MgCdZn2O4 (No. 82), neutral Zn-on-Cd antisite, 32-atom cell; HSE06; mean outward relaxation of the nearest neighbours around the defect -0.162 Å; maximum host-atom displacement 0.165 Å
Ca5Cu2Cd (Fmmm), Na substituting for Ca (9-fold site), 1 in 20; r²SCAN+SOC; D(E) averaged from about 0.4 eV below to about 0.4 eV above E_F 0.635 states/eV per atom
Y3Sc2AlPN5 (No. 1), middle pair; HSE06 (remark: doubtful: it includes the strain energy of another functional's geometry); defect pairing energy (negative when pairing is favourable) 0.210 eV
PtNiCuAl3 (No. 156), Cd on the Cu site, 1 in 6; HSE06; D(E) averaged from about 0.4 eV below to about 0.4 eV above E_F 0.215 states/eV per atom
Ti2Au (No. 139), (001) surface plane, 16.7 Å film; PBEsol; surface energy per unit area 2.9 J m⁻²
LuAlO3 (No. 74), Cd on the Al site, 1 in 8; DD-r²SCANH; calculated largest E_g near the Fermi energy 5.158 eV; calculated ε(lowest unoccupied) − ε(highest occupied) 1.508 eV; total spin magnetic moment of the cell 1 Bohr magnetons; highest spin moment of any atom 0.181 Bohr magnetons
CaCo2P2 (No. 139), (100) surface plane, 7.6 Å film; PBEsol; average nearest-neighbor distance 2.262 Å; extent of the slab's atomic coordinates along the surface normal 6.237 Å; closest atom–atom distance 2.087 Å
IrCu8 (No. 139), (100) surface plane, 7.6 Å film; optB86b-vdW (remark: doubtful: it includes the strain energy of another functional's geometry); surface energy per unit area 1.9 J m⁻²
TiPdNiAl (No. 216), (110) surface plane, 12.8 Å film; rev-vdW-DF2 (remark: doubtful: it includes the strain energy of another functional's geometry); surface energy per unit area 1.8 J m⁻²
La2Pt8NiPd (No. 187); r2SCAN; heat of formation -0.8 eV/atom
Cd2Zn3S4Se (No. 44); Stillinger-Weber (force field); polycrystalline shear modulus in the Voigt-Reuss-Hill approximation 31.87 GPa; VRH-averaged elastic modulus E 83.51 GPa; ν (Hill average) 0.310; speed of sound (longitudinal, polycrystalline) 4.971 km s⁻¹; isotropic aggregate V_S 2.608 km s⁻¹; Debye temperature (elastic) 308.7 K
Sr2SnO4 (No. 138), vanadium on the Sn site, 1 in 4; r2SCAN; cell length a 5.709 Å; unit-cell edge length c 12.46 Å; mean dopant-site bond length (CN = 6) 1.952 Å; change in average atomic volume -2.523 %